First-principles data

Calculations on Np₂PON (P3m1, No. 156) with r2SCAN yield a net spin moment of 1.20 μ_B/atom.
Calculations on VNiK₂Se₄ (Fddd, No. 70) with r2SCAN+rVV10 yield a nearest-neighbour bond length d(V–Se) of 2.30 angstrom, a nearest-neighbour bond length d(Ni–Se) of 2.34 angstrom and a nearest-neighbour bond length d(K–Se) of 3.38 angstrom.
With r2SCAN+rVV10, we obtain for CdNdCsTe₃ (Cmcm, No. 63) an average Bader volume of Cs of 39.7 Å³, an average Bader volume of Nd of 21.3 Å³, an average Bader volume of Cd of 22.7 Å³ and an average Bader volume of Te of 48.8 Å³.
Calculations on BaCa₂As₂O₈ (R3̄, No. 148) with r2SCAN yield a formation energy from the elements of -2.49 eV per atom.